Computed values

formula	space group	system	functional	remark	result	expt.
HfZrTi2O8	P422	-	DFT (LDA)	-	calculated VBM–CBM gap 2.86 eV	-
Pb3Sn2S3Te2	R3m	-	DFT-r2SCAN	doubtful	hole effective mass mh* harmonically averaged over directions 0.091 m_0	-
Rb3CrO8	I-42m	-	DFT-r2SCAN	-	ΔEf -1.27 eV/atom	-
Mg3Nb6O11	P-3m1	+0.75% biaxial strain in the (10-10) plane	DFT-r2SCAN	-	E(ε) − E(0) 1.347 meV atom⁻¹; ⟨σ∥⟩ (tension positive) 2.702 GPa	-
NbSn	I4/mmm	-	rVV10	-	calculated VBM–CBM gap 0.00 eV	-
neptunium	P4/nmm	-	DFT-PBEsol	-	incompressibility 209 GPa	Np (α, Pnma): bulk modulus = 118 GPa (298 K, high-pressure X-ray diffraction)
Ta6Al7	R-3m	-2% uniaxial strain along [11-20]	DFT-r2SCAN	-	electronic density of states near the Fermi level (within about 0.4 eV) 0.560 states/eV per atom; E(ε) − E(0) 5.795 meV atom⁻¹; uniaxial stress σ (positive in tension) -5.908 GPa	-
Mn2CoGe	F-43m	-	DFT-PBEsol	doubtful	ΔEf -0.20 eV/atom	-
Mn2Fe3Ga4	P-3m1	at 12 GPa	PET-OMat-S (machine-learned potential)	-	volume 11.7 Å^3/atom	-
Sr4WSnO8	P4/mmm	-	SCAN	-	volume 14.4 Å^3/atom	-
GaAl3P4	P-43m	-	DFT-PBEsol	-	hole effective mass mh* harmonically averaged over directions 0.312 m_0	-
PtAlIn	P4/nmm	+2.25% uniaxial strain along [100]	DFT-r2SCAN	-	electronic density of states near the Fermi level (within about 0.2 eV) 0.371 states/eV per atom; uniaxial stress σ (positive in tension) 2.411 GPa	-
PtAgCuAl	Pmmm	-	EAM (force field)	doubtful: it relaxed to a cell whose proportions differ from the given one's by over 8%	lowest zone-center optical phonon frequency (negative if imaginary) 106.7 cm-1	-
ZrV2C2	Immm	-	RPA@r2SCAN	-	ΔEf -0.68 eV/atom	-
CoPtIr2Si4	Pm	-	MACE-MPA-0 (machine-learned potential)	-	incompressibility 199 GPa	-
Pb4ZnS5	I4	on the lattice of Pb4CdS5	LAK	-	calculated VBM–CBM gap 1.83 eV	-